First-principles data

MnZr6Te2 (P-62m, hexagonal)
functional: r2SCAN
largest atom-resolved magnetic moment: 2.75 Bohr magnetons
saturation magnetisation μ_0M_s: 0.14 T
unsigned degree of spin polarisation at EF: 10 %
energetic preference for ferromagnetism over the lowest-lying alternative ordering: 30 meV per magnetic atom

Tc2LaLiO6 (R3, rhombohedral)
functional: r2SCAN
largest atom-resolved magnetic moment: 1.48 Bohr magnetons
saturation magnetisation μ_0M_s: 0.00 T
energetic preference for ferromagnetism over the lowest-lying alternative ordering: -290.6 meV per magnetic atom